Computed values

diamond cubic Si (Fd-3m), interstitial F next to interstitial O, charge 0, spin 1/2, about Cs symmetry, nucleus: Si with 4 Si at 2.33 to 2.36 Å, 5.45 Å from the atom with the most spin / PBEsol on HSE06 geometries (remark: this charge is never the stable one; the isotropic part lacks core polarization) / ²⁹Si isotropic hyperfine coupling constant: -22.4 MHz / b(²⁹Si) (A∥ = a + 2b): -0.48 MHz
β-trisilicon tetranitride, Ti on the Si site complexed with a vacant N site, charge -3, spin 1, on the N site with 3 Si at a mean 1.74 Å, about Cs symmetry, nucleus: Si with 4 N at 1.71 to 1.75 Å, 5.14 Å from the atom with the most spin, mean of 2 alike / PBEsol on HSE06 geometries (remark: the ground state is unsure; the isotropic part lacks core polarization) / ²⁹Si isotropic hyperfine coupling constant: -9.41 MHz / b(²⁹Si) (A∥ = a + 2b): -0.32 MHz